Calculated properties

gaseous MoCl5(py)⁻, triplet, anion of: pentachloro(pyridine)molybdenum
functional: ωB97X-D3(BJ)
Hirshfeld charge on the Mo atom: 0.52 e
least positive Hirshfeld charge on one Cl atom: -0.37 e
most positive Hirshfeld charge on one Cl atom: -0.26 e
Hirshfeld charge on the pyridine ligand: 0.04 e
Hirshfeld spin population on the Mo atom: 1.64
lowest Hirshfeld spin population on one Cl atom: 0.04